Calculated properties

ordered Hf0.25Ti0.75O2 [P2/m, no. 10] | LDA (remark: doubtful) | mean electron effective mass: 0.84 m_e
Cs3CdCl5 [I4/mcm], on the lattice of Cs3ZnCl5 | PBEsol | mean electron effective mass: 0.50 m_e
rhombohedral BaO3Ti [R3m, no. 160], under biaxial strain of -1.5% in the (0001) plane | PBEsol | mean electron effective mass: 0.81 m_e; vs experiment: BaO3Ti (P4mm): electron mass = 6.5 m_e (n-type)
O2Si [I-4m2, no. 119] | WC | mean electron effective mass: 0.91 m_e; vs experiment: O2Si (amorphous): electron mass = 0.5 m_e (film, tunnelling effective mass, thermally grown thin oxide, Fowler-Nordheim tunnelling)